Calculated properties

Task: estimate the r2SCAN+rVV10 result for InGa2Cl7 in Pna21.
Answer: elastic constant (C44) 7.8 GPa, elastic constant (C55) 8.0 GPa and elastic constant (C66) 6.3 GPa

Task: estimate the r2SCAN+rVV10 result for ZnSb in P21/c.
Answer: elastic constant (C11) 113 GPa, elastic constant (C12) 9.1 GPa, elastic constant (C13) 47.5 GPa, elastic constant (C22) 94.3 GPa, elastic constant (C23) 24.9 GPa and elastic constant (C33) 96.2 GPa

Q: What does r2SCAN+rVV10 give for C₁₂H₁₆FNO₄ in P1̄?
A: The elastic constant (C11) is 21.1 GPa, the elastic constant (C12) is 11.3 GPa, the elastic constant (C13) is 12.5 GPa, the elastic constant (C22) is 20.3 GPa, the elastic constant (C23) is 9.4 GPa and the elastic constant (C33) is 25.8 GPa.

Q: What does r²SCAN give for Zr6MoIn in R-3?
A: The elastic constant (C15) is -3.7 GPa.

Q: What does r²SCAN give for NiPd₂Bi₄ intermetallic in C2/m?
A: The elastic constant (C11) is 133 GPa, the elastic constant (C12) is 53.8 GPa, the elastic constant (C13) is 50.6 GPa, the elastic constant (C22) is 115 GPa, the elastic constant (C23) is 68.9 GPa and the elastic constant (C33) is 107 GPa.

Q: What does r²SCAN give for cesium ozonide in P2₁/c?
A: The elastic constant (C11) is 25.0 GPa, the elastic constant (C12) is 11.7 GPa, the elastic constant (C13) is 11.2 GPa, the elastic constant (C22) is 20.9 GPa, the elastic constant (C23) is 10.6 GPa and the elastic constant (C33) is 36.7 GPa.

Task: estimate the r²SCAN result for YPd intermetallic in Cmcm.
Answer: elastic constant (C11) 106 GPa, elastic constant (C12) 61.5 GPa, elastic constant (C13) 76.6 GPa, elastic constant (C22) 136 GPa, elastic constant (C23) 84.4 GPa and elastic constant (C33) 122 GPa

Q: What does r²SCAN give for lanthanum yttrium oxide in Imma?
A: The elastic constant (C11) is 211 GPa, the elastic constant (C12) is 72.6 GPa, the elastic constant (C13) is 103 GPa, the elastic constant (C22) is 188 GPa, the elastic constant (C23) is 109 GPa and the elastic constant (C33) is 292 GPa.

Task: estimate the r2SCAN+rVV10 result for hafnium ditelluride in R3̄m.
Answer: elastic constant (C11) 77.0 GPa, elastic constant (C12) 14.6 GPa, elastic constant (C13) 8.0 GPa, elastic constant (C33) 34.0 GPa, elastic constant (C44) 5.3 GPa and elastic constant (C14) -0.9 GPa

Task: estimate the r²SCAN result for RuGe4P4 in P1.
Answer: elastic constant (C24) 28.6 GPa, elastic constant (C25) -16.0 GPa, elastic constant (C26) -10.9 GPa, elastic constant (C34) -10.9 GPa, elastic constant (C35) 15.4 GPa and elastic constant (C36) 4.6 GPa

Q: What does r²SCAN give for Mg₄Sb₂O₉ in P1̄?
A: The elastic constant (C24) is -5.7 GPa, the elastic constant (C25) is 0.4 GPa, the elastic constant (C26) is 5.3 GPa, the elastic constant (C34) is -14.9 GPa, the elastic constant (C35) is 2.4 GPa and the elastic constant (C36) is -2.1 GPa.

Q: What does r2SCAN+rVV10 give for strontium lanthanum telluride (SrLa₅Te₈) in I4̄?
A: The elastic constant (C16) is 0.1 GPa.

Task: estimate the r2SCAN+rVV10 result for barium strontium indium arsenide (Ba₂SrIn₂As₄) in C2/m.
Answer: elastic constant (C11) 73.1 GPa, elastic constant (C12) 23.0 GPa, elastic constant (C13) 20.3 GPa, elastic constant (C22) 90.3 GPa, elastic constant (C23) 27.5 GPa and elastic constant (C33) 76.3 GPa

Task: estimate the r2SCAN+rVV10 result for CeS₂Br₂ in C2/m.
Answer: elastic constant (C11) 28.6 GPa, elastic constant (C12) 17.0 GPa, elastic constant (C13) 4.7 GPa, elastic constant (C22) 40.5 GPa, elastic constant (C23) 10.4 GPa and elastic constant (C33) 20.3 GPa

Task: estimate the r²SCAN result for nickel zirconium sulfide (Ni₃ZrS₃) in R3̄.
Answer: elastic constant (C11) 212 GPa, elastic constant (C12) 89.8 GPa, elastic constant (C13) 79.9 GPa, elastic constant (C33) 223 GPa, elastic constant (C44) 64.8 GPa and elastic constant (C14) 1.3 GPa

Q: What does r2SCAN+rVV10 give for strontium silver bismuth telluride (SrAgBiTe₃) in P2₁/m?
A: The elastic constant (C44) is 15.3 GPa, the elastic constant (C55) is 14.9 GPa, the elastic constant (C66) is 33.5 GPa, the elastic constant (C15) is -2.2 GPa, the elastic constant (C25) is -0.7 GPa and the elastic constant (C35) is -1.1 GPa.

Q: What does r2SCAN+rVV10 give for MgGa₂Te₃Se in P1?
A: The elastic constant (C44) is 27.7 GPa, the elastic constant (C55) is 27.7 GPa, the elastic constant (C66) is 22.3 GPa, the elastic constant (C14) is 1.2 GPa, the elastic constant (C15) is -3.6 GPa and the elastic constant (C16) is 3.2 GPa.

Task: estimate the r²SCAN result for HfWMn in Imma.
Answer: elastic constant (C44) 89.2 GPa, elastic constant (C55) 69.9 GPa and elastic constant (C66) 80.6 GPa

Task: estimate the r2SCAN+rVV10 result for C₅H₈N₂ in P2₁/c.
Answer: elastic constant (C44) 7.4 GPa, elastic constant (C55) 7.6 GPa, elastic constant (C66) 6.5 GPa, elastic constant (C15) -0.7 GPa, elastic constant (C25) -0.8 GPa and elastic constant (C35) -4.6 GPa

Q: What does r²SCAN give for Nb₂Rh₃Pt₃ intermetallic in Pmmm?
A: The elastic constant (C44) is 159 GPa, the elastic constant (C55) is 159 GPa and the elastic constant (C66) is 157 GPa.

Task: estimate the r²SCAN result for nickel zinc germanide (NiZnGe) in I4/mmm.
Answer: elastic constant (C11) 180 GPa, elastic constant (C12) 72.1 GPa, elastic constant (C13) 102 GPa, elastic constant (C33) 184 GPa, elastic constant (C44) 62.1 GPa and elastic constant (C66) 31.8 GPa

Task: estimate the r²SCAN result for NbO(AsO₄) in Pna2₁.
Answer: elastic constant (C11) 175 GPa, elastic constant (C12) 37.0 GPa, elastic constant (C13) 20.3 GPa, elastic constant (C22) 98.1 GPa, elastic constant (C23) 15.3 GPa and elastic constant (C33) 105 GPa

Task: estimate the r²SCAN result for orthorhombic potassium magnesium chloride.
Answer: elastic constant (C11) 57.7 GPa, elastic constant (C12) 25.0 GPa, elastic constant (C13) 23.8 GPa, elastic constant (C22) 57.2 GPa, elastic constant (C23) 26.4 GPa and elastic constant (C33) 51.8 GPa

Task: estimate the r²SCAN result for FePd₂Pt₅ intermetallic in I4/mmm.
Answer: elastic constant (C11) 298 GPa, elastic constant (C12) 219 GPa, elastic constant (C13) 190 GPa, elastic constant (C33) 295 GPa, elastic constant (C44) 104 GPa and elastic constant (C66) 114 GPa